DFT results

rev-vdW-DF2 gives AgBrCl3Cu (space group P1) (remark: doubtful: the cells may be in different spin or electronic states, so their differences needn't come from the stated change) an energy of mixing ΔE_mix (reference states: Ag2BrCl3 and Cu2BrCl3, both in space group Pm) of 1.102 meV atom⁻¹. r²SCAN+D3(BJ) gives Ag3Br2Cl6Cu (space group Cm) (remark: doubtful: the cells may be in different spin or electronic states, so their differences needn't come from the stated change) an energy of mixing ΔE_mix (reference states: Ag2BrCl3 and Cu2BrCl3, both in space group Pm) of 10.69 meV atom⁻¹.